First-principles data

crystal  space group  system  theory  result
NaAu  No. 194  -  r2SCAN meta-GGA  mass per unit volume 8.60 g/cm3; cohesive energy (E_coh) 2.60 eV atom⁻¹; density of states at the Fermi level 0.265 per eV per atom
Mn3Ni2PdAs3  I-4m2  pair: Ni Pd  PET-OMATPES, in a cluster expansion on structures that the potential relaxed and DFT didn't  disordering temperature T_dis (MLIP-CE) 260 K; complete disordering temperature (MLIP-based cluster expansion) 270 K; cluster-expansion antisite content at 1000 K based on a machine-learning force field 66.7 %; E_ord (MLIP-CE) 5 meV per atom
Ba7Rh13  P-3m1  -  r2SCAN meta-GGA  largest atom-resolved magnetic moment 0.39 Bohr magnetons; saturation magnetisation μ_0M_s 0.00 T; unsigned degree of spin polarisation at EF 0.0 %; E(lowest non-FM order) − E(FM) -4 meV per magnetic atom
RbSc(SO4)2  No. 147  -  evGW0 from r2SCAN  minimum direct band gap (evGW0) 9.47 eV